First-principles data

hafnium titanate(100) surface (#5), film thickness 7.3 Å by CHGNet 0.3.0 (machine-learned potential) => surface energy 0.8 J/m²
ferroelectric LN(11-20) surface (#161), film thickness 10.3 Å by HSE06@PBE => electron affinity 3.1 eV [experimental value: LiNbO3 (R3c): electron affinity 1.5 eV]
Ga3AlN2P2 (#8), O incorporated on the N sublattice (next to 4 Ga), 1/8 substitution by DFT-PBEsol => substitution energy -1.4 eV
alpha-cristobalite silicon dioxide, neutral H interstitial, supercell of 24 atoms, under silicon-rich conditions by SevenNet-0+D3(BJ) (machine-learned potential) => formation energy 2.4 eV
ScTiCo4 intermetallic (#216), neutral Ti vacancy, 24 atoms/cell by DFT-PBEsol => density of states within about 0.4 eV of the Fermi level 1.318 states/eV per atom, spin polarisation near the Fermi level -35.45 %, net spin moment of the cell 11.89 μB, largest spin moment on one atom 1.095 μB
Ga2Al2P3As (Cm), (010) surface, 5.9 Å film by DFT-PBE => mean distance to the nearest neighbour 2.365 Å, distance between the film's outermost nuclei 4.489 Å, shortest distance between two atoms 2.316 Å
Ga2AlPAs2 (Imm2), (010) surface, 12.0 Å film by DFT-PBE => electron affinity 4.1 eV
magnesium zinc sulfide Mg4ZnS5 (#12), (100) slab, film thickness 5.3 Å by vdW-DF-cx => computed smallest direct gap 1.653 eV